With HSE, we obtain for the (110) surface of vanadium dioxide in #63 (thickness t = 14.0 Å) a total magnetic moment per atom of 0.33 μB/atom.